First-principles data

Compound, Case, Theory, Remark, Initial-state Ga 1s binding-energy shift (relative to its element's mean in the defect-free film) [eV], Initial-state Ga 1s binding-energy shift (relative to the same atom without the defect) [eV]
a-InGaZnO₄, "Ga atom (neighbours O at 1.84, 1.85 and 1.87 Å; H at 1.57 Å; nearest metal Zn at 2.96 Å; 1.57 Å from the defect) at an O vacancy holding one H (charge +1; as H on metal; the missing O was bonded to 1 In, 1 Ga and 2 Zn; nearest metals Ga at 1.9 Å, In at 2.3 Å, Zn at 2.6 Å, Zn at 3.1 Å and In at 3.6 Å)", r2SCAN, "not checked against measurements; a learned potential made the glass; includes a lasting rearrangement of the glass; without the cell's charged background, about 0.2 eV higher per unit of positive charge; with the core hole its sign may differ", 0.00, -0.20